Computed values

Ru2Al3 in I4/mmm, Si migration by the vacancy mechanism, on Al's site, paired with a vacancy of Al, rich limits set by the pure elements or spontaneous vacancies, ignoring other compounds by optB86b-vdW on r²SCAN geometries (remark: the same calculation in r2SCAN missed its lab check; diffusion in real samples may be far faster) -> activation energy of diffusion with equilibrium vacancies (Ru-rich) 2.92 eV, activation energy of diffusion with equilibrium vacancies (Al-rich) 4.04 eV
niobium nitride (NbN) in P-6m2, Sn diffusion via vacancies, at a Nb lattice site with a paired Nb vacancy, rich limits bounded by the pure elements or by spontaneously forming vacancies, no competing compounds included by RPBE on r²SCAN geometries (remark: the same calculation in r2SCAN missed its lab check; diffusion in real samples may be far faster) -> activation energy of diffusion with equilibrium vacancies (Nb-rich) 5.77 eV, activation energy of diffusion with equilibrium vacancies (N-rich) 3.86 eV
MoC in P-6m2, Ge migration by the vacancy mechanism, on Mo's site, paired with a vacancy of Mo, rich limits set by the pure elements or spontaneous vacancies, ignoring other compounds by r²SCAN (remark: this method missed its lab check; diffusion in real samples may be far faster) -> activation energy of diffusion with equilibrium vacancies (Mo-rich) 7.97 eV, activation energy of diffusion with equilibrium vacancies (C-rich) 7.55 eV
zirconium diboride (ZrB2) in P6/mmm, Ta diffusion via vacancies, at a Zr lattice site with a paired Zr vacancy, rich limits bounded by the pure elements or by spontaneously forming vacancies, no competing compounds included by r²SCAN (remark: this method missed its lab check; may not be converged with the cell's size; diffusion in real samples may be far faster) -> activation energy of diffusion with equilibrium vacancies (Zr-rich) 11.79 eV, activation energy of diffusion with equilibrium vacancies (B-rich) 8.59 eV
ruthenium monosilicide (RuSi) in Pm-3m, Ta diffusion via vacancies, at a Ru lattice site with a paired Ru vacancy, rich limits bounded by the pure elements or by spontaneously forming vacancies, no competing compounds included by optB86b-vdW on r²SCAN geometries (remark: the same calculation in r2SCAN missed its lab check; an upper bound; diffusion in real samples may be far faster) -> activation energy of diffusion with equilibrium vacancies (Ru-rich) 4.53 eV, activation energy of diffusion with equilibrium vacancies (Si-rich) 3.93 eV
iridium oxide (IrO2) in P42/mnm, Bi diffusion via vacancies, at an Ir lattice site with a paired Ir vacancy, rich limits bounded by the pure elements or by spontaneously forming vacancies, no competing compounds included by PBEsol on r²SCAN geometries (remark: the same calculation in r2SCAN missed its lab check; diffusion in real samples may be far faster) -> activation energy of diffusion with equilibrium vacancies (Ir-rich) 7.18 eV, activation energy of diffusion with equilibrium vacancies (O-rich) 4.52 eV
AlOs in Pm-3m, Si diffusion via vacancies, Si_Os + V_Os start, lowest-energy pair with Si on the Al site, rich limits from the elemental phases or spontaneous vacancy formation, competing phases ignored by r²SCAN (remark: this method missed its lab check; an upper bound; diffusion in real samples may be far faster) -> activation energy of diffusion with equilibrium vacancies (Os-rich) 2.93 eV, activation energy of diffusion with equilibrium vacancies (Al-rich) 2.04 eV
AlSc in Pm-3m, W diffusion via vacancies, W_Sc + V_Sc start, lowest-energy pair with W on the Al site, rich limits from the elemental phases or spontaneous vacancy formation, competing phases ignored by r²SCAN (remark: this method missed its lab check; diffusion in real samples may be far faster) -> activation energy of diffusion with equilibrium vacancies (Sc-rich) 2.54 eV, activation energy of diffusion with equilibrium vacancies (Al-rich) 1.56 eV
diniobium nitride (Nb2N) in P-31m, Ge diffusion via vacancies, at a Nb lattice site with a paired Nb vacancy, rich limits bounded by the pure elements or by spontaneously forming vacancies, no competing compounds included by optB86b-vdW on r²SCAN geometries (remark: the same calculation in r2SCAN missed its lab check; diffusion in real samples may be far faster) -> activation energy of diffusion with equilibrium vacancies (Nb-rich) 5.52 eV, activation energy of diffusion with equilibrium vacancies (N-rich) 3.95 eV
titanium monosilicide (TiSi) in Pnma, In diffusion via vacancies, substituting for Si, with an Si vacancy partner, cell setting b < c < a, rich conditions bounded by the elemental phases or by spontaneous vacancy formation, other compounds neglected by RPBE on r²SCAN geometries (remark: the same calculation in r2SCAN missed its lab check; diffusion in real samples may be far faster) -> activation energy of diffusion with equilibrium vacancies (Ti-rich) 3.85 eV, activation energy of diffusion with equilibrium vacancies (Si-rich) 5.33 eV
trimolybdenum silicide (Mo3Si) in Pm-3n, Cd diffusion via vacancies, at a Mo lattice site with a paired Mo vacancy, rich limits bounded by the pure elements or by spontaneously forming vacancies, no competing compounds included by RPBE on r²SCAN geometries (remark: the same calculation in r2SCAN missed its lab check; an upper bound; diffusion in real samples may be far faster) -> activation energy of diffusion with equilibrium vacancies (Mo-rich) 3.77 eV, activation energy of diffusion with equilibrium vacancies (Si-rich) 3.36 eV
AlMo3 in Pm-3n, Bi diffusion via vacancies, at a Mo lattice site with a paired Mo vacancy, rich limits bounded by the pure elements or by spontaneously forming vacancies, no competing compounds included by optB86b-vdW on r²SCAN geometries (remark: the same calculation in r2SCAN missed its lab check; an upper bound; diffusion in real samples may be far faster) -> activation energy of diffusion with equilibrium vacancies (Mo-rich) 5.15 eV, activation energy of diffusion with equilibrium vacancies (Al-rich) 4.85 eV
tungsten (W) in Pm-3n, Ir diffusion via vacancies, replacing tungsten, with a tungsten-site vacancy as its partner by PBEsol on r²SCAN geometries (remark: the same calculation in r2SCAN missed its lab check on differences between solutes) -> activation energy of diffusion with equilibrium vacancies 6.85 eV, activation energy of diffusion at a fixed vacancy concentration 3.10 eV
Ti2CN in I41/amd, Be diffusion via vacancies, alloy with ordered site occupancy, diffusing atom at a Ti lattice site, forming a pair with a missing Ti atom by r²SCAN (remark: this method missed its lab check; diffusion in real samples may be far faster) -> activation energy of diffusion with equilibrium vacancies (against bulk Ti) 9.05 eV
CuAl2 in I4/mcm, Re migration by the vacancy mechanism, on Al's site, paired with a vacancy of Al, rich limits set by the pure elements or spontaneous vacancies, ignoring other compounds by RPBE on r²SCAN geometries (remark: the same calculation in r2SCAN missed its lab check; diffusion in real samples may be far faster) -> activation energy of diffusion with equilibrium vacancies (Cu-rich) 2.03 eV, activation energy of diffusion with equilibrium vacancies (Al-rich) 2.26 eV
Au in Fm-3m, Li migration by the vacancy mechanism, on Au's site, paired with a vacancy of Au by optB86b-vdW on r²SCAN geometries (remark: the same calculation in r2SCAN missed its lab check on differences between solutes) -> activation energy of diffusion with equilibrium vacancies 1.23 eV, activation energy of diffusion at a fixed vacancy concentration 0.61 eV
molybdenum phosphide (MoP) in P-6m2, Pt diffusion via vacancies, at a P lattice site with a paired P vacancy, rich limits bounded by the pure elements or by spontaneously forming vacancies, no competing compounds included by RPBE on r²SCAN geometries (remark: the same calculation in r2SCAN missed its lab check; diffusion in real samples may be far faster) -> activation energy of diffusion with equilibrium vacancies (Mo-rich) 2.99 eV, activation energy of diffusion with equilibrium vacancies (P-rich) 4.25 eV
hafnium (Hf) in P63/mmc, Ge diffusion via vacancies, replacing hafnium, with a hafnium-site vacancy as its partner by RPBE on r²SCAN geometries (remark: the same calculation in r2SCAN missed its lab check on differences between solutes) -> activation energy of diffusion with equilibrium vacancies 2.84 eV, activation energy of diffusion at a fixed vacancy concentration 0.59 eV
dinickel silicide (Ni2Si) in Pnma, vacancy-mediated Ni self-diffusion, host-atom diffusion, axes with c > a > b, element-rich limits at μ_i = μ_i(pure element) or where a vacancy formation energy reaches zero, other compounds neglected by RPBE on r²SCAN geometries (remark: the same calculation in r2SCAN missed its lab check; diffusion in real samples may be far faster) -> activation energy of diffusion with equilibrium vacancies (Ni-rich) 2.12 eV, activation energy of diffusion with equilibrium vacancies (Si-rich) 1.35 eV
zirconium carbide (ZrC) in Fm-3m, Sn diffusion via vacancies, at a C lattice site with a paired C vacancy, rich limits bounded by the pure elements or by spontaneously forming vacancies, no competing compounds included by PBEsol on r²SCAN geometries (remark: the same calculation in r2SCAN missed its lab check; diffusion in real samples may be far faster) -> activation energy of diffusion with equilibrium vacancies (Zr-rich) 2.88 eV, activation energy of diffusion with equilibrium vacancies (C-rich) 3.85 eV
Ta2C in P-3m1, K migration by the vacancy mechanism, on Ta's site, paired with a vacancy of Ta, rich limits set by the pure elements or spontaneous vacancies, ignoring other compounds by RPBE on r²SCAN geometries (remark: the same calculation in r2SCAN missed its lab check; diffusion in real samples may be far faster) -> activation energy of diffusion with equilibrium vacancies (Ta-rich) 7.10 eV, activation energy of diffusion with equilibrium vacancies (C-rich) 6.11 eV
vanadium nitride (VN) in P-6m2, Si diffusion via vacancies, at a N lattice site with a paired N vacancy, rich limits bounded by the pure elements or by spontaneously forming vacancies, no competing compounds included by optB86b-vdW on r²SCAN geometries (remark: the same calculation in r2SCAN missed its lab check; a structure wasn't relaxed in its final electronic state; an upper bound; diffusion in real samples may be far faster) -> activation energy of diffusion with equilibrium vacancies (V-rich) 4.22 eV, activation energy of diffusion with equilibrium vacancies (N-rich) 6.96 eV
Pd2Si in P-62m, Cu migration by the vacancy mechanism, on Pd's site, paired with a vacancy of Pd, rich limits set by the pure elements or spontaneous vacancies, ignoring other compounds by optB86b-vdW on r²SCAN geometries (remark: the same calculation in r2SCAN missed its lab check; diffusion in real samples may be far faster) -> activation energy of diffusion with equilibrium vacancies (Pd-rich) 2.47 eV, activation energy of diffusion with equilibrium vacancies (Si-rich) 1.46 eV
platinum dialuminide (PtAl2) in Fm-3m, Au diffusion via vacancies, at an Al lattice site with a paired Al vacancy, rich limits bounded by the pure elements or by spontaneously forming vacancies, no competing compounds included by r²SCAN (remark: this method missed its lab check; an upper bound; diffusion in real samples may be far faster) -> activation energy of diffusion with equilibrium vacancies (Pt-rich) 1.88 eV, activation energy of diffusion with equilibrium vacancies (Al-rich) 3.33 eV